compound & symmetry & system & functional & remark & result \\
\hline
Rh_3 on clean hexagonal La$_{2}$O$_{3}$(0001) & - & lowest form found, unreacted with the surface & PBEsol & the same calculation in r2SCAN+rVV10 missed its lab check & binding energy per atom relative to isolated adatoms (positive = bound) 0.85 eV; E_(N−1) + E$_{1}$ − E$_{N}$ (adsorbed clusters and isolated adatom) 1.58 eV; ΔE per atom relative to bulk metal 2.72 eV; per-atom atomisation energy of the adsorbed cluster into gas-phase atoms, leaving the clean slab 3.95 eV \\
the product complex of the gas-phase silylation Mo(CH2CHCH2)Cp(CO)2 + SiH2Cl2 → Mo(SiHCl2)Cp(CO)2 + CH3CHCH2 & - & singlet & ωB97X-D3(BJ) & - & distance between the Mo and C atoms whose bond is broken in the reaction 2.31 angstrom; Mo-C Mayer bond order (bond broken by the reaction) 1.32; distance between the H and Si atoms whose bond is broken in the reaction 5.25 angstrom; H-Si Mayer bond order (bond broken by the reaction) 0.00; distance between the Mo and Si atoms that become bonded in the reaction 2.49 angstrom; Mayer bond order of the new Mo–Si bond made by the reaction 0.86 \\
substitutional Sb impurity at a lattice site 4.6 Å beneath the (100) surface of Mo & - & - & BEEF-vdW on rescaled rev-vdW-DF2 geometries & the same calculation in rev-vdW-DF2 missed its lab check on pure metals & substitutional incorporation energy (Sb source: gaseous SbH$_{3}$ minus 3/2 H$_{2}$, Mo sink: crystalline Mo) -0.22 eV \\
m-HfO$_{2}$ (-101) slab in vacuum (P21/c, 8 cation layers) & - & with 3 H2O taken up on each face per 35 Å² cell & r2SCAN+rVV10 & not checked against measurements; sensitive to the arrangement of H & vacuum-level difference ΔE$_{vac}$ between the two sides (absolute value) 0.01 eV \\
W & Im-3m & solute element Ru at the (110)-oriented free surface, unreconstructed, with the step along [1-11], on the vicinal (5 4 -1) surface with terraces 11.6 Å wide, one Ru per 8.2 Å of step, with Ru in place of a step-edge W atom & RPBE on rescaled PBEsol geometries & - & Ru magnetic moment 0.0 Bohr magnetons \\
amorphous In-Zn-O with In:Zn = 5:1 & - & O atom (bonded to 2 In and 1 Zn; to 3 In and 1 Zn without the defect; 1.68 Å from the defect) at interstitial H (charge -1; as a hydroxyl; nearest metals Zn at 2.4 Å, In at 2.6 Å, In at 2.9 Å, In at 3.0 Å and In at 3.0 Å) & LAK on r2SCAN geometries & such values missed their lab check; a learned potential made the glass; the structure isn't a minimum in HSE06; it may ionize in a larger cell; metals trap two of the electrons, and in HSE06 such forms are almost never as stable as charge +1; includes a lasting rearrangement of the glass & ¹⁷O C_Q -2.61 MHz \\
the aqueous conversion of [Pb(CH2N5)2(H2O)3] (roughly square pyramidal, singlet, ligand bound by 2 ring N) to [Pb(CH2N5)2(H2O)2] (seesaw, singlet, ligand bound by 2 ring N) & - & balanced by liquid water; ligand, in any protonation state: 5-aminotetrazolate & LC-ωPBE-D3(BJ)/SMD//B3LYP-D4 with no outer waters & not checked against measurements & Gibbs energy change under standard-state conditions at 25 °C -13.0 kJ/mol \\
amorphous In-Ga-O with In:Ga = 2:1 & - & O atom (bonded to 3 In and 1 Ga; 2.95 Å from the defect) at an O vacancy with one H 2.8 Å away (charge -1; as H on metal; the missing O was bonded to 2 In and 2 Ga; the metals nearest to the vacant site are In at 1.8 Å, Ga at 1.9 Å, In at 2.2 Å, Ga at 2.5 Å and Ga at 3.6 Å) & HSE06 on r2SCAN geometries & such values missed their lab check; a learned potential made the glass; metals trap two of the electrons, and in HSE06 such forms are almost never as stable as charge +1; includes a lasting rearrangement of the glass & ¹⁷O C_Q 1.66 MHz \\
zinc-blende GaSb & - & Ga-Ga pair ($\mathrm{Ga_{Sb}}$–$\mathrm{Ga_{Sb}}$), in its lowest form at each charge & r²SCAN & not checked against measurements & relaxation volume (charge state -2, electron reservoir at the VBM) -19.1 Å³; relaxation volume (charge state -2, electron reservoir at the CBM) -64.3 Å³; lowest (most negative or least positive) strain derivative of the formation energy among defect orientations, (001) biaxial tension, charge state -2, Fermi level at the valence band maximum 38 meV/%; maximum dE_f/dε over defect orientations for biaxial tensile strain in the (001) plane, q = -2, E$_{F}$ at the VBM 144 meV/%; strain derivative of the defect formation energy for uniaxial stress along [110] (tensile strain positive), charge state -2, E$_{F}$ at the VBM, minimum over defect orientations 12 meV/%; max ∂E$_{form}$/∂ε for [110] uniaxial stress, tension positive, maximum taken over orientations, charge state q = -2, ε$_{F}$ = VBM 141 meV/% \\
O interstitial in amorphous In-Ga-Zn-O (In:Ga:Zn = 1:1:2) & - & at a site where it rests at charge 0 as a peroxide ion, with O bonded to Ga at 1.93 Å, Zn at 2.04 Å, and O bonded to Ga at 1.89 Å, Zn at 1.97 Å & HSE06 & a learned potential made the glass; not checked against measurements, and a related check on crystals missed; a single hole may be bound too weakly; one site in one model; includes a lasting rearrangement of the glass & (-/0) CTL below the CBM 1.16 eV; (-/0) CTL above the VBM 1.27 eV \\
the reaction Si2H6* → 2 SiH3* on Si-terminated TaSi2(10-12) precovered with 15.7 F per nm² & - & 1.53 nm² cell & optB88-vdW//rev-vdW-DF2 & the same calculation in rev-vdW-DF2 missed its lab check on clean surfaces' barriers; the layer has a lower arrangement that the search missed; the barrier may be too high, as the path starts above the reactants' lowest state; the surface itself rearranges; counts from the reactant's rearranged layer; the top may be too high, as its layer is in a higher form than the reactant's; the search may have missed a lower arrangement of the layer; may include a further rebuilding of the surface; a lower path, on which other bonds change too, may exist & transition-state level on the energy profile, with the gas-phase reactant as zero 1.21 eV \\
Co1 Si2 & Fm-3m & Sc-for-Si substitution ($\mathrm{Sc_{Si}}$), rich limits set by the pure elements or spontaneous vacancies, ignoring other compounds & r²SCAN & not checked against measurements & solution energy of Sc under Co-rich conditions, relative to bulk Sc 0.06 eV; solution energy of Sc under Si-rich conditions, relative to bulk Sc 0.67 eV \\
C & Fd-3m & Mg on C's site next to a vacancy of C, charge -2, spin 1, about D3d symmetry & HSE06 & - & summed spin population Σρ(C) 1.95 electrons; summed spin population Σρ(Mg) 0.05 electrons \\
bare NiSi(010), in the setting Pnma, whose b is the shortest axis & - & C atom (in C2H6Pt; bonded to 3 H and Pt, and to Ni of the surface) of reacted Pt(MeCp)Me3 (split into C2H6Pt (on Ni and Si), C6H7 (on Ni and Si) and CH3 (on Si)), coverage 0.89 per nm² & r2SCAN ΔSCF on r2SCAN+rVV10 geometries & its lab check passed, but had no case like this; the thin slab distorts; the surface is metastable, as it has a lower form; other products may be lower & C 1s binding energy (referenced to the Fermi level, calibrated to one measured line) 283.37 eV \\
anatase TiO2 with 1 Lu for Ti and 1 F for O in 16 formula units & - & lowest arrangement found, stress-free, space group Pmm2, the ideal anatase cell's axes a ≤ b & LDA & not checked against measurements; functionals disagree on whether it's polar; the cell is polar, so this may be a frozen ferroelectric's response; includes local shifts around the defects & formal-charge ionic polarization 1.7 μC/cm² \\
3.9 HF nm⁻² on initially bare Si(111) with the (2×2) adatom–rest-atom reconstruction & - & removal of one surface atom as SiF2(g), 1.53 nm² cell & r2SCAN+rVV10 & not checked against measurements; a rebuilt layer, which a real surface needn't reach; an upper bound & energy required for removal at the least strongly held site found, any ligands being taken from the surface 2.54 eV \\